{"compound": "CsVI3", "space_group": "P63/mmc", "system": "(10-10) surface, 13.8 Å film", "method": "mBEEF", "remark": "not the ground state", "largest spin moment on one atom [μB]": 2.703}
{"compound": "CaH₄SeO₆", "space_group": "C2/c, no. 15", "system": "neutral H monovacancy (VH) (site 1 of 2), 24 atoms per supercell", "method": "r²SCAN", "remark": "doubtful: two programs disagree under PBEsol", "largest spin moment on one atom [μB]": 0.739}
{"compound": "α-ferrous molybdate", "method": "HSE12s", "largest spin moment on one atom [μB]": 3.584}
{"compound": "Sr₄IrO₆", "space_group": "R3̄c, no. 167", "method": "HSE", "largest spin moment on one atom [μB]": 0.698}